DFT results

When AlHfFe2 (Fm-3m, cubic) (double counting: fixed, kelvin: 600) is calculated with r2SCAN+DMFT at 600 K with a fixed double counting, paramagnetic, the paramagnet's gap by DMFT is 0.0 eV.
We ran r2SCAN+DMFT at 600 K with a fixed double counting, paramagnetic on NiFe4Sb4 (I4/m, tetragonal) (double counting: fixed, kelvin: 600) and found that its paramagnet's gap by DMFT is 0.0 eV and its paramagnet's largest lasting local moment along one axis by DMFT is 1.58 μB.